First-principles data

Al_Si–B_Si in 4H-carborundum (lowest-energy structure taken separately for each charge) was studied in DFT-HSE06 (remark: not checked against measurements), where its change in formation energy at a hydrostatic volume change of -1.5% (charge -1, Fermi level at the valence band top) equals -1 meV, its change in formation energy at a hydrostatic volume change of +1.5% (charge -1, Fermi level at the valence band top) equals -7 meV, its change in formation energy at +2% biaxial strain in the (001) plane (charge -1, Fermi level at the valence band top) equals -207 meV, its change in formation energy at -1% strain under uniaxial stress along [100] in the most favourable orientation (charge -1, Fermi level at the valence band top) equals -90 meV and its change in formation energy at +1% strain under uniaxial stress along [100] in the most favourable orientation (charge -1, Fermi level at the valence band top) equals -73 meV. P_N–Ga_i in α-gallium mononitride (lowest-energy structure taken separately for each charge) was studied in DFT-HSE06 (remark: not checked against measurements), where its change in formation energy at a hydrostatic volume change of -1.5% (charge +3, Fermi level at the valence band top) equals 536 meV, its change in formation energy at a hydrostatic volume change of +1.5% (charge +3, Fermi level at the valence band top) equals -524 meV, its change in formation energy at -2% biaxial strain in the (001) plane (charge +3, Fermi level at the valence band top) equals 1281 meV, its change in formation energy at +2% biaxial strain in the (001) plane (charge +3, Fermi level at the valence band top) equals -800 meV, its change in formation energy at -1% strain under uniaxial stress along [100] in the most favourable orientation (charge +3, Fermi level at the valence band top) equals 316 meV and its change in formation energy at +1% strain under uniaxial stress along [100] in the most favourable orientation (charge +3, Fermi level at the valence band top) equals -114 meV. Within DFT-HSE06, Sb_Si–Cl_i in diamond cubic elemental silicon (Fd-3m) (lowest-energy structure taken separately for each charge) is found to have a change in formation energy at a hydrostatic volume change of -1.5% (charge 0) of 268 meV, a change in formation energy at a hydrostatic volume change of +1.5% (charge 0) of -264 meV, a change in formation energy at -2% biaxial strain in the (001) plane in the most favourable orientation (charge 0) of 389 meV and a change in formation energy at -1% strain under uniaxial stress along [110] in the most favourable orientation (charge 0) of 32 meV. Within DFT-HSE06, Tc on Al's site in alpha-Al2O3 (R-3c) (in its lowest form at each charge) (remark: the supercell may bias an open shell's anisotropy; not checked against measurements) is found to have a change in formation energy at a hydrostatic volume change of -1.5% (charge 0) of 186 meV, a change in formation energy at a hydrostatic volume change of +1.5% (charge 0) of -179 meV, a change in formation energy at -2% biaxial strain in the (001) plane (charge 0) of 377 meV, a change in formation energy at +2% biaxial strain in the (001) plane (charge 0) of -381 meV, a change in formation energy at -1% strain under uniaxial stress along [100] in the most favourable orientation (charge 0) of 56 meV and a change in formation energy at +1% strain under uniaxial stress along [100] in the most favourable orientation (charge 0) of -74 meV. Within DFT-HSE06, La_Hf–Ta_Hf in monoclinic hafnium(IV) oxide (P2_1/c) (lowest-energy structure taken separately for each charge) (remark: the supercell may bias an open shell's anisotropy; not checked against measurements) is found to have a change in formation energy at a hydrostatic volume change of -1.5% (charge +1, Fermi level at the valence band top) of 191 meV, a change in formation energy at a hydrostatic volume change of +1.5% (charge +1, Fermi level at the valence band top) of -240 meV, a change in formation energy at -2% biaxial strain in the (001) plane (charge +1, Fermi level at the valence band top) of 208 meV, a change in formation energy at +2% biaxial strain in the (001) plane (charge +1, Fermi level at the valence band top) of -299 meV, a change in formation energy at -1% strain under uniaxial stress along [100] (charge +1, Fermi level at the valence band top) of -9 meV and a change in formation energy at +1% strain under uniaxial stress along [100] (charge +1, Fermi level at the valence band top) of -3 meV. Within DFT-HSE06, C_O–Ge_Si in α-quartz silicon(IV) oxide (lowest-energy structure taken separately for each charge) (remark: the supercell may bias an open shell's anisotropy; not checked against measurements) is found to have a change in formation energy at a hydrostatic volume change of -1.5% (charge 0) of 44 meV, a change in formation energy at a hydrostatic volume change of +1.5% (charge 0) of -41 meV, a change in formation energy at -2% biaxial strain in the (001) plane (charge 0) of 110 meV, a change in formation energy at +2% biaxial strain in the (001) plane (charge 0) of -99 meV, a change in formation energy at -1% strain under uniaxial stress along [100] in the most favourable orientation (charge 0) of 6 meV and a change in formation energy at +1% strain under uniaxial stress along [100] in the most favourable orientation (charge 0) of -58 meV. A vanadium-on-Hf substitution in hafnium(IV) silicate (HfSiO4) (I4_1/amd) (lowest-energy structure taken separately for each charge) was studied in DFT-HSE06 (remark: the supercell may bias an open shell's anisotropy; not checked against measurements), where its change in formation energy at a hydrostatic volume change of -1.5% (charge -2, Fermi level at the valence band top) equals 114 meV, its change in formation energy at a hydrostatic volume change of +1.5% (charge -2, Fermi level at the valence band top) equals -131 meV, its change in formation energy at -2% biaxial strain in the (001) plane (charge -2, Fermi level at the valence band top) equals 39 meV, its change in formation energy at +2% biaxial strain in the (001) plane (charge -2, Fermi level at the valence band top) equals -156 meV, its change in formation energy at -1% strain under uniaxial stress along [100] in the most favourable orientation (charge -2, Fermi level at the valence band top) equals 6 meV and its change in formation energy at +1% strain under uniaxial stress along [100] in the most favourable orientation (charge -2, Fermi level at the valence band top) equals -34 meV.